Computed values

Crystal & Symmetry & System & Method & Remark & Result \\
\hline
W$_2$NbRu$_2$Cu & P4mm, no. 99 & lattice fixed to that of Ta$_2$NbRu$_2$Cu & r²SCAN & doubtful & unscreened plasma frequency along c 2.345 eV; bulk resistivity × MFP, c direction 28.18 10⁻¹⁶ Ω m² \\
Be$_3$ZnS$_2$Se$_2$ & R3m, no. 160 & ε$_{biax}$ = -4.5% in the (0001) plane & GGA-PBEsol & - & calculated minimum direct band gap 1.860 eV \\